First-principles data

(10-10) surface of GaN with one NH2 bonded to each outermost gallium atom and one H to each outermost nitrogen atom, etch step *Ga + *NH + HF(g) + H2O(g) → *Ga-F + *NH-H + H2O(g) (HF splitting its H-F bond over Ga and NH, with H2O as the proton's relay), in-plane cell area of 0.99 nm² | r²SCAN+rVV10 (remark: not checked against measurements) | pre-reaction coadsorption energy of the two molecules (negative values indicate binding) -1.56 eV | ΔE_rxn with reactants and products at infinite separation 1.53 eV | energy of the separated products relative to the separated reactants for the best site found 0.74 eV | reaction energy from separated reactants to adsorbed products 0.60 eV
Ta(110) + 13.0 Cl/nm² (adsorbed on the bare surface), cell area 0.92 nm² | r²SCAN+rVV10 (remark: from a provisional projection) | mean Cl-Ta ICOHP for added Cl bonded to 3 Ta -2.60 eV | average covalent bond order ICOBI between Cl and Ta for newly added Cl bonded to 3 Ta 0.35
OH-terminated m-HfO2(-111) (terminal OH: 2.3 nm⁻², bridging OH: 2.3 nm⁻²), Si atom (bonded to 2 F, and to O and Hf of the surface) of intact adsorbed SiF2, coverage 0.76 × 10¹⁴ cm⁻² | r²SCAN+rVV10 | minimum bond distance r_min(Si–F) 1.61 Å | maximum Si–F bond length 1.69 Å | silicon–oxygen bond distance to the surface 1.76 Å | silicon–hafnium bond distance to the surface 2.82 Å | perpendicular height above the outermost heavy atom of the adsorbate-free substrate 0.6 Å
O vacancy beside 2 La dopants that replace 2 Hf near the m-HfO2(001)/amorphous SiO2 interface, located in the monoclinic-phase HfO2, 0.2 Å off interface #1 | HISS (remark: one site in one model; a metastable level in HSE06; the defect moves or rebonds away from this site; the same calculation in HSE06 missed its lab check) | Fermi level above the monoclinic HfO2 VBM at which charge states 0 and -1 have equal formation energy 6.50 eV
bare Ir(111), surface Ir atom (bonded to 9 Ir, and to Hf of the adsorbate; 0.1 Å above the adsorbate-free surface's top heavy atom; one of 2 alike) beside intact adsorbed HfCp(NMe2)3, coverage 0.98 per nm² | RPBE ΔSCF on r²SCAN+rVV10 geometries (remark: its lab check passed, but had no case like this; partly dissociated, with a bond stretched by over 18%) | Ir 4f7/2 core-level binding energy (CLBE, Fermi-level reference, aligned to one measured peak) 60.30 eV | iridium 4f7/2 core-electron binding energy shift (ΔCEBE) from the same level in the substrate -0.51 eV
wurtzite AlN (P63mc), calcium replacing aluminum neighboring lithium replacing aluminum, charge 0, spin 1/2, about C1 symmetry, nucleus: Al with 4 N at 1.84 to 1.99 Å, 1.99 Å from the atom with the most spin | DD-PBE0 on HSE06 geometries (remark: the isotropic part lacks core polarization) | a_iso(²⁷Al) -4.70 MHz | ²⁷Al anisotropic hyperfine constant b (A∥ = a + 2b) 1.88 MHz
bare wurtzite ZnO(10-10), C atom (in C2H5Zn; bonded to 2 H, C and Zn) of the adsorbed product of the step ZnEt2 → ZnEt* + Et*, coverage 0.75 per nm² | r²SCAN on r²SCAN+rVV10 geometries (remark: the product may have lower forms) | ground-state Bader charge of C -0.26 e | C Bader charge (core-hole state, incl. hole charge) -1.10 e | extra electrons in the adsorbate's Bader volumes with the core hole relative to the ground state (overestimate of charge transfer) 0.21
amorphous indium gallium zinc oxide with an atomic ratio of In:Ga:Zn = 1:4:1, Ga atom (bonded to 4 O at 1.83 to 1.85 Å), quenched structure 7, no defects | HSE06 on r²SCAN geometries (remark: such values missed their lab check; a learned potential made the glass) | gallium-71 quadrupolar coupling C_Q 16.6 MHz
hawleyite (CdS), vanadium replacing cadmium | r²SCAN with HSE06 band edges (remark: less sure for a partly filled d or f shell; a charge may not be stable; this method missed its lab check) | (+2/+1) defect level above the top of the valence band 0.19 eV | (+2/+1) defect level below the bottom of the conduction band 1.92 eV
reaction SiH3N(CH3)2* → SiH2N(CH3)2* + H* on Ru/Si-terminated CsCl-type RuSi(110) with 6.2 CO per nm² preadsorbed, A = 0.97 nm² | harmonic transition-state theory on RPBE//rev-vdW-DF2 (remark: the surface itself rearranges; may be too fast, as any rise to the separated fragments isn't counted) | log10 of the reactive sticking probability at 300 °C, assuming no blocking by the layer -15.3
unpassivated, adsorbate-free Ge(001) surface, 2×1, reaction AlCl3(g) → AlCl2* + Cl* (dissociative adsorption; the two halves go to the two atoms of one dimer) at whichever two nearby dimer atoms give the lowest path (bare Ge and bare Ge), surface supercell of 2.56 nm² | transition-state theory on r²SCAN+rVV10 (remark: this method missed its lab check on barriers; the saddle may be that of another motion) | log10 of the surface reaction rate constant in s⁻¹, starting from the adsorbed state, at 300 °C 7.9 | log10 of the surface reaction rate constant in s⁻¹, starting from the adsorbed state, at 400 °C 8.7 | log10 of the surface reaction rate constant in s⁻¹, starting from the adsorbed state, at 500 °C 9.2
hydrolytic scission of the Si–N linkage of Si(OSiH3)(NH2)2-NHSiH3, a molecular model of silicon oxynitride, facilitated by NH3 in aqueous medium, plus 3 explicit H2O, etchant conc. 1 M, proceeding associatively | ωB97M-V/SMD//B3LYP-D4 (remark: this method missed its lab check) | relative Gibbs energy of intermediate 4 (adduct, 25 °C, separated reactants taken as zero) 43.5 kJ/mol | Gibbs energy change from the separated reactants to the fifth intermediate (adduct) at 25 °C 21.2 kJ/mol | Gibbs free energy of TS6 (Si-N bond cleavage) relative to the separated reactants at 25 °C 26.7 kJ/mol | relative free energy of the product complex (PC) at 25 °C, with the sum of the isolated reactants set to zero -31.0 kJ/mol